DFT results

OFR2 gives a neutral C interstitial defect in GaIr7 (Fm-3m) (gallium-rich, 32 atoms/cell) (remark: doubtful: it includes the strain energy of another functional's geometry) an E_form of 2.5 eV.